Simulation summary

CAM-B3LYP predicts that Ga2Sc4Ca4O13 (I-42m) (remark: doubtful: it includes the strain energy of another functional's geometry) has a ΔH_mix relative to Ca4Sc6O13 (I-43m) and Ca4Ga6O13 (I-43m) of 2.984 meV atom⁻¹.